Computed values

We ran PBEsol on nitrogen atom occupying an interstitial hole at the Σ3 (111)[1-10] symmetric tilt CSL boundary in CsCl-structure RuAl (area per solute atom of 0.62 nm²) (remark: not checked against measurements; the fracture surfaces are metastable) and found that its Rice-Wang strengthening energy per solute atom (positive = strengthening, negative = embrittling), solute left at its as-cleaved site is -2.13 eV.
We ran r2SCAN on Y at the [1-10] Σ11 (332) symmetric tilt grain boundary in bcc Mo (area per solute atom of 0.93 nm²) (remark: only its sign was checked against measurements) and found that its solute-induced change in the work of separation per solute atom in the Rice-Wang model, lowest-energy site on either fracture surface (negative = embrittling) is -1.98 eV and its W_sep(segregated) − W_sep(clean), solute at the lowest-energy site on either fracture surface is -0.34 J/m2.
We ran r2SCAN on In at the Rh/TiN coincidence phase boundary with (111) planes facing each other and Ti-terminated TiN (interfacial solute density of one atom per 1.00 nm², 16:13 surface cells in coincidence at 13.9°, TiN side strained by -0.4% and -0.4%) (remark: this method missed its lab check; an idealized interface, with no sites tried inside the TiN; the conductor would break within itself first) and found that its Rice-Wang change in work of separation per solute atom, solute on the TiN fracture surface (negative if embrittling) is 0.17 eV and its change in interfacial work of separation ΔW_sep per area, solute on the TiN side after fracture is 0.03 J/m2.
When B_i at the (011) twin in C54 TiSi2 (one solute atom per 1.13 nm², Miller indices for the setting with short a, intermediate b and long c) is calculated with RPBE (remark: not checked against measurements; the fracture surfaces are metastable; may depend strongly on the coverage), the solute-induced change in the work of separation per solute atom in the Rice-Wang model, lowest-energy site on either fracture surface (negative = embrittling) is -1.03 eV.
When W substitutional for Cu at the θ-CuAl2 (211) twin boundary (area per solute atom of 0.74 nm²) is calculated with PBEsol (remark: not checked against measurements; may depend strongly on the coverage), the solute-induced change in the work of separation per solute atom in the Rice-Wang model, lowest-energy site on either fracture surface (negative = embrittling) is 0.10 eV.
We ran PBEsol on Ti impurity at the coincidence-matched Rh(111)/Ta(110) (bcc) heterointerface (Γ = 1/0.75 atoms/nm², 6:5 interface supercell, twisted by 19.5°, Ta lattice strained -0.4% and -2.4%) (remark: the same calculation in r2SCAN missed its lab check; an idealized interface, with no sites tried inside the Ta; the conductor would break within itself first) and found that its effect of solute on work of separation, per solute atom, Rice-Wang (positive = cohesion-enhancing, negative = embrittling), Rh-side fracture surface carrying the solute is -0.41 eV.
We ran PBEsol on Pt-doped Σ3 (112)[1-10] symmetric tilt grain boundary of fcc Rh (area per solute atom of 0.71 nm²) (remark: only its sign in r2SCAN was checked against measurements) and found that its Rice-Wang strengthening energy per solute atom (positive = strengthening, negative = embrittling), solute left at its as-cleaved site is -0.17 eV.
We ran RPBE on S substituting for Ni at the coincidence interface of Si-terminated NiSi2(111) with O-terminated α-quartz SiO2(0001) (interfacial solute density of one atom per 0.88 nm², 7:4 surface cells in coincidence at 19.1°, SiO2 side strained by 2.4% and 2.4%) (remark: the same calculation in r2SCAN missed its lab check; an idealized interface, with no sites tried inside the SiO2; the partner has distorted; may depend strongly on the coverage; the conductor would break within itself first; the bare oxygen-rich face may have a lower form) and found that its Rice-Wang change in work of separation per solute atom, solute on the NiSi2 fracture surface (negative if embrittling) is -0.90 eV.
We ran RPBE on interstitial H at the coincidence interface of tetragonal MoSi2(110) with β-Si3N4(0001) (interfacial solute density of one atom per 0.53 nm², 3:1 surface cells in coincidence at 29.9°, Si3N4 side strained by 3.1% and 2.8%) (remark: the same calculation in r2SCAN missed its lab check; an idealized interface, with no sites tried inside the Si3N4; the fracture surfaces are metastable; holds only for this coverage, as the guest rebuilds the face; includes a transfer of charge that parted faces wouldn't have) and found that its Rice-Wang change in work of separation per solute atom, solute on the Si3N4 fracture surface (negative if embrittling) is -0.65 eV.
When H at the Cu(111)/W(110) coincidence interface (Γ = 1/1.11 atoms/nm², 10:8 interface supercell, twisted by 5.3°, W lattice strained -0.3% and -2.3%) is calculated with PBEsol (remark: the same calculation in r2SCAN missed its lab check; an idealized interface, with no sites tried inside the W; the conductor would break within itself first), the effect of solute on work of separation, per solute atom, Rice-Wang (positive = cohesion-enhancing, negative = embrittling), W-side fracture surface carrying the solute is -0.82 eV.
We ran PBEsol on S at the coincidence interface of Mo(110) with N-terminated wurtzite AlN(000-1) (one solute atom per 0.84 nm², matched at 6:5 surface cells, rotated by 19.5°, AlN strained by 1.4% and -0.6%) (remark: the same calculation in r2SCAN missed its lab check; an idealized interface, with no sites tried inside the AlN; includes a transfer of charge that parted faces wouldn't have) and found that its Rice-Wang change in work of separation per solute atom, solute on the AlN fracture surface (negative if embrittling) is -1.43 eV.
We ran PBEsol on Au at the coincidence interface of Mo(110) with N-terminated TiN(111) (one solute atom per 0.98 nm², matched at 14:13 surface cells, rotated by 0.8°, TiN strained by 0.2% and -2.7%) (remark: the same calculation in r2SCAN missed its lab check; an idealized interface, with no sites tried inside the TiN; the fracture surfaces are metastable) and found that its Rice-Wang change in work of separation per solute atom, solute on the TiN fracture surface (negative if embrittling) is 1.13 eV.
We ran RPBE on B at the Rh/SiO2 coincidence phase boundary, (111) plane of Rh against the O-terminated (0001) plane of α-quartz SiO2 (interfacial solute density of one atom per 0.81 nm², 13:4 surface cells in coincidence at 13.9°, SiO2 side strained by -1.5% and -1.5%) (remark: the same calculation in r2SCAN missed its lab check; an idealized interface, with no sites tried inside the SiO2; a lower, rearranged form isn't counted; the fracture surfaces are metastable; the bare oxygen-rich face may have a lower form) and found that its effect of solute on work of separation, per solute atom, Rice-Wang (positive = cohesion-enhancing, negative = embrittling), Rh-side fracture surface carrying the solute is 1.88 eV.
When Al3Sc(111)/SiO2(0001) coincidence interface (α-quartz, O-terminated), Ti on Sc site (interfacial solute density of one atom per 0.87 nm², 3:4 surface cells in coincidence at 30°, SiO2 side strained by 1.7% and 1.7%) is calculated with PBEsol (remark: the same calculation in r2SCAN missed its lab check; an idealized interface, with no sites tried inside the SiO2; the partner has distorted; a lower structure may exist; the conductor would break within itself first; the fracture surfaces are metastable; the bare oxygen-rich face may have a lower form), the Rice-Wang change in work of separation per solute atom, solute on the Al3Sc fracture surface (negative if embrittling) is 0.17 eV.
We ran r2SCAN on W substituting for Co at the symmetric Σ3 [1-10] tilt grain boundary with (112) boundary plane in fluorite CoSi2 (area per solute atom of 1.04 nm²) (remark: not checked against measurements; the fracture surfaces are metastable; a lower, rearranged form isn't counted; may not be fully relaxed; the host has moments that may be an artifact) and found that its Rice-Wang strengthening energy per solute atom (positive = strengthening, negative = embrittling), solute left at its as-cleaved site is -0.02 eV, its change in work of separation per unit area (solute left in its as-cleaved position) is 0.00 J/m2 and its free-surface segregation energy from its most stable form, off the lattice sites beside an empty Co site, in bulk CoSi2 (negative if bound) (solute left where the cleavage finds it) is -1.24 eV.
When Sn at the Ir/TiN coincidence phase boundary with (111) planes facing each other and N-terminated TiN (interfacial solute density of one atom per 1.02 nm², 16:13 surface cells in coincidence at 13.9°, TiN side strained by 0.8% and 0.8%) is calculated with PBEsol (remark: the same calculation in r2SCAN missed its lab check; an idealized interface, with no sites tried inside the TiN), the effect of solute on work of separation, per solute atom, Rice-Wang (positive = cohesion-enhancing, negative = embrittling), Ir-side fracture surface carrying the solute is -1.42 eV.
We ran r2SCAN on Bi in the fcc-Cu Σ9(111)/(-1-15)[1-10] asymmetric tilt GB (area per solute atom of 1.00 nm²) (remark: only its sign was checked against measurements) and found that its solute-induced change in the work of separation per solute atom in the Rice-Wang model, lowest-energy site on either fracture surface (negative = embrittling) is -2.09 eV and its W_sep(segregated) − W_sep(clean), solute at the lowest-energy site on either fracture surface is -0.34 J/m2.
When B at a Σ = 13 (510)[001] symmetric tilt GB in body-centred cubic W (area per solute atom of 0.77 nm²) is calculated with PBEsol (remark: only its sign in r2SCAN was checked against measurements), the solute-induced change in the work of separation per solute atom in the Rice-Wang model, lowest-energy site on either fracture surface (negative = embrittling) is 0.72 eV.
When Sn-for-W substitution at the (211) twin boundary in C11b WSi2 (area per solute atom of 0.85 nm²) is calculated with PBEsol (remark: not checked against measurements), the solute-induced change in the work of separation per solute atom in the Rice-Wang model, lowest-energy site on either fracture surface (negative = embrittling) is -3.57 eV.
When O at the Ta Σ3 (112) symmetric tilt GB with [1-10] tilt axis (bcc) (area per solute atom of 0.80 nm²) is calculated with RPBE (remark: only its sign in r2SCAN was checked against measurements), the Rice-Wang strengthening energy per solute atom (positive = strengthening, negative = embrittling), solute left at its as-cleaved site is -1.18 eV.
We ran r2SCAN on Zr at the coincidence interface of Cu(111) with Ta-terminated rock-salt TaN(111) (one solute atom per 0.72 nm², matched at 13:9 surface cells, rotated by 13.9°, TaN strained by -2.3% and -2.3%) (remark: this method missed its lab check; an idealized interface, with no sites tried inside the TaN; the partner has distorted; the conductor would break within itself first) and found that its Rice-Wang change in work of separation per solute atom, solute on the TaN fracture surface (negative if embrittling) is -0.29 eV and its change in interfacial work of separation ΔW_sep per area, solute on the TaN side after fracture is -0.06 J/m2.
When cobalt substituting for aluminum at the coincidence interface between Al-terminated θ-CuAl2(001) and TiN(001) (interfacial solute density of one atom per 0.72 nm², 1:4 surface cells in coincidence at 0°, TiN side strained by 0.3% and 0.3%) is calculated with RPBE (remark: the same calculation in r2SCAN missed its lab check; an idealized interface, with no sites tried inside the TiN), the Rice-Wang change in work of separation per solute atom, solute on the CuAl2 fracture surface (negative if embrittling) is 0.64 eV.
When V at the (10-12)[1-210] symmetric tilt grain boundary in hcp Ru (one solute atom per 0.69 nm²) is calculated with PBEsol (remark: only its sign in r2SCAN was checked against measurements), the Rice-Wang strengthening energy per solute atom (positive = strengthening, negative = embrittling), solute left at its as-cleaved site is 0.29 eV.
We ran PBEsol on Mo substituting for Si at the coincidence interface of Si-terminated CoSi2(111) with Ru(0001) (one solute atom per 0.86 nm², matched at 7:13 surface cells, rotated by 5.2°, Ru strained by 2% and 2%) (remark: the same calculation in r2SCAN missed its lab check; an idealized interface, with no sites tried inside the Ru; the conductor would break within itself first) and found that its effect of solute on work of separation, per solute atom, Rice-Wang (positive = cohesion-enhancing, negative = embrittling), Ru-side fracture surface carrying the solute is 2.48 eV.